## ThRh$_2$B$_2$C (I4/mmm)
r²SCAN results
D(E$_F$): 0.17 per eV per atom

## Zr3Ni2PdZn3 (P-62m)
r²SCAN results
number of electrons in occupied 3d states per Zn atom: 9.9
barycentre of the filled part of the Zn 3d band referenced to the Fermi energy: -7.28 eV